Calculated properties

[revTPSS] MgRh3 (space group Imm2, No. 44): heat of formation = -0.20 eV/atom
[DFT-HSE06] CuHg2InSe4 (space group Cm, No. 8): heat of formation = -0.43 eV/atom
[DFT-r2SCAN] CeRh2Au (space group Fm-3m, No. 225): heat of formation = -0.55 eV/atom
[DFT-r2SCAN] Y8Sc24ON32 (space group P1), no spin: heat of formation = -2.07 eV/atom
[DFT-r2SCAN] TaWB (space group Cm, No. 8): heat of formation = -0.47 eV/atom
[r2SCANh] Ca32Ti7MoN32 (space group P1): heat of formation = -1.31 eV/atom
[r2SCAN+rVV10] ordered Ba0.5Sr0.5O2 (space group Cmmm, No. 65): heat of formation = -2.13 eV/atom
[r2SCANh] Mg32Si15P (space group Im-3m, No. 229), spin-restricted: heat of formation = -0.23 eV/atom